Calculated properties

We ran r2SCAN-L on NpPd2Si2 (I4/mmm) (+1.2% biaxial strain in the (110) plane) (remark: not the ground state) and found that its density of electronic states g(E) within roughly 0.2 eV on either side of the Fermi level is 0.859 states/eV per atom, its spin polarisation in the vicinity of the Fermi level is 23.77 % and its highest spin moment of any atom is 3.643 μ_B.

We ran vdW-DF3-opt1 on trigonal TaMoSi2C4 (P3m1) (external pressure of 4 GPa) and found that its density of electronic states g(E) within roughly 0.2 eV on either side of the Fermi level is 0.391 states/eV per atom.

We ran HISS on ScFeC2 (Amm2) (+0.8% biaxial strain in the (001) plane) and found that its density of electronic states g(E) within roughly 0.2 eV on either side of the Fermi level is 0.241 states/eV per atom, its spin polarisation in the vicinity of the Fermi level is -43.14 % and its highest spin moment of any atom is 2.087 μ_B.

We ran r2SCAN+SOC on monoclinic LiScTaCoCu2Al3 (Pm) (under biaxial strain of +0.8% in the (001) plane) and found that its density of electronic states g(E) within roughly 0.2 eV on either side of the Fermi level is 0.654 states/eV per atom.

We ran PBEsol on cubic Hg7Al (Fm-3m) and found that its density of electronic states g(E) within roughly 0.2 eV on either side of the Fermi level is 0.330 states/eV per atom.

When Pd2Cd (C2/m) is calculated with optB86b-vdW, the density of electronic states g(E) within roughly 0.2 eV on either side of the Fermi level is 0.414 states/eV per atom.

We ran HSE06 on orthorhombic NiPtCuAl3 (Pmm2) (external pressure of 5 GPa) and found that its density of electronic states g(E) within roughly 0.2 eV on either side of the Fermi level is 0.268 states/eV per atom.

When FeNi5 (Cmmm) is calculated with mBEEF, the density of electronic states g(E) within roughly 0.2 eV on either side of the Fermi level is 0.638 states/eV per atom, the spin polarisation in the vicinity of the Fermi level is -52.34 % and the highest spin moment of any atom is 3.094 μ_B.

When rhombohedral Hf2Zr2CN3 (R-3m) is calculated with r2SCAN, the density of electronic states g(E) within roughly 0.2 eV on either side of the Fermi level is 0.286 states/eV per atom.

We ran HSE06 on tetragonal KZn4Bi3 (P4/mmm) and found that its density of electronic states g(E) within roughly 0.2 eV on either side of the Fermi level is 0.090 states/eV per atom.

We ran r2SCAN on tetragonal CeNi2P2 (I4/mmm) (under biaxial strain of +0.8% in the (100) plane) (remark: doubtful: the average over energy may be far from the value at the Fermi level itself, and can even change the other way) and found that its density of electronic states g(E) within roughly 0.2 eV on either side of the Fermi level is 0.965 states/eV per atom.

When HfTiVTe6 (P3m1) (+1.6% biaxial strain in the (0001) plane, other dimensions held) is calculated with r2SCAN+D3(BJ) (remark: doubtful: the cells may be in different spin or electronic states, so their differences needn't come from the stated change), the density of electronic states g(E) within roughly 0.2 eV on either side of the Fermi level is 0.492 states/eV per atom, the spin polarisation in the vicinity of the Fermi level is 43.64 % and the highest spin moment of any atom is 1.728 μ_B.

When ZrTaV6 (Amm2) (on the lattice of ZrTaNb6) is calculated with r2SCAN (remark: doubtful: a control may not isolate what it is meant to, or may not be quite as described), the density of electronic states g(E) within roughly 0.2 eV on either side of the Fermi level is 1.389 states/eV per atom.

When ZnGeSb (P-3m1) is calculated with rev-vdW-DF2, the density of electronic states g(E) within roughly 0.2 eV on either side of the Fermi level is 0.211 states/eV per atom.

When Ga4NAs2P (R3m) (at 2.5 GPa) is calculated with LDA, the density of electronic states g(E) within roughly 0.2 eV on either side of the Fermi level is 0.064 states/eV per atom.

When orthorhombic V5AuC2 (Immm) is calculated with r2SCAN+SOC, the density of electronic states g(E) within roughly 0.2 eV on either side of the Fermi level is 0.613 states/eV per atom.

We ran rev-vdW-DF2 on trigonal Pt3S2Se2Te2 (P3m1) (remark: doubtful: the k-mesh, or the interpolation on it, may be too coarse) and found that its density of electronic states g(E) within roughly 0.2 eV on either side of the Fermi level is 0.324 states/eV per atom.

When cubic V3Sb (Pm-3n) (in the Nb3Sb lattice) is calculated with WC, the density of electronic states g(E) within roughly 0.2 eV on either side of the Fermi level is 0.913 states/eV per atom.

We ran PBEsol on tetragonal Y4AuHg (P4/mmm) and found that its density of electronic states g(E) within roughly 0.2 eV on either side of the Fermi level is 1.715 states/eV per atom, its Hill shear modulus is 23.35 GPa, its E_Hill is 61.76 GPa, its elastic constant C11 is 89.36 GPa, its elastic constant C12 is 50.67 GPa and its elastic constant C13 is 47.69 GPa.

When hexagonal Sc3CoGa3Ge2 (P-62m) (uniaxially strained by -1.5% along [1-100]) is calculated with LDA, the density of electronic states g(E) within roughly 0.2 eV on either side of the Fermi level is 0.323 states/eV per atom.

When A15 V3Pt (uniaxially strained by -3% along [111]) is calculated with LDA, the density of electronic states g(E) within roughly 0.2 eV on either side of the Fermi level is 1.425 states/eV per atom.

We ran vdW-DF2 on orthorhombic MnFeCo2Ni (Fmm2) (under biaxial strain of +1.2% in the (001) plane) and found that its density of electronic states g(E) within roughly 0.2 eV on either side of the Fermi level is 1.534 states/eV per atom, its spin polarisation in the vicinity of the Fermi level is -19.40 % and its highest spin moment of any atom is 2.078 μ_B.

When hexagonal Ba2AuCuAs2 (P-6m2) (external pressure of 2 GPa) is calculated with OFR2, the density of electronic states g(E) within roughly 0.2 eV on either side of the Fermi level is 0.095 states/eV per atom.

When rhombohedral ordered CdS0.5Se0.25Te0.25 (R3m) is calculated with AM05, the density of electronic states g(E) within roughly 0.2 eV on either side of the Fermi level is 0.164 states/eV per atom.

We ran PBEsol on tetragonal Hf6Ga2Si (P4/mmm) and found that its density of electronic states g(E) within roughly 0.2 eV on either side of the Fermi level is 1.012 states/eV per atom.

We ran LDA on tetragonal ordered Ta0.5Nb0.5W3 (P4/mmm) (under biaxial strain of +1% in the (001) plane) (remark: doubtful: the k-mesh, or the interpolation on it, may be too coarse) and found that its density of electronic states g(E) within roughly 0.2 eV on either side of the Fermi level is 0.383 states/eV per atom.

We ran HISS on cubic ScPd3B (Pm-3m) and found that its density of electronic states g(E) within roughly 0.2 eV on either side of the Fermi level is 0.469 states/eV per atom, its Hill shear modulus is 13.72 GPa, its E_Hill is 40.07 GPa, its elastic constant C11 is 248.0 GPa, its elastic constant C12 is 128.4 GPa and its elastic constant C44 is 1.57 GPa.

When hexagonal Mn6Bi2P (P-62m) (NM calculation) is calculated with r2SCAN-L, the density of electronic states g(E) within roughly 0.2 eV on either side of the Fermi level is 2.368 states/eV per atom.

We ran AM05 on orthorhombic V2FeGa (Ama2) and found that its density of electronic states g(E) within roughly 0.2 eV on either side of the Fermi level is 0.641 states/eV per atom.

We ran PBEsol on rhombohedral In4C3 (R-3m) (uniaxially strained by +4.5% along [11-20]) and found that its density of electronic states g(E) within roughly 0.2 eV on either side of the Fermi level is 0.064 states/eV per atom, its E_strained − E_unstrained is 14.33 meV/atom and its σ (uniaxial, tension positive) is 5.981 GPa.

We ran OFR2 on Ta2Ni3 (P4/nmm) (+1% biaxial strain in the (001) plane) and found that its density of electronic states g(E) within roughly 0.2 eV on either side of the Fermi level is 0.484 states/eV per atom.

When tetragonal CaTiIrAl (P4/nmm) (biaxially strained by -1.5% in the (110) plane, cell otherwise fixed) is calculated with LDA (remark: doubtful: the average over energy may be far from the value at the Fermi level itself, and can even change the other way), the density of electronic states g(E) within roughly 0.2 eV on either side of the Fermi level is 0.363 states/eV per atom.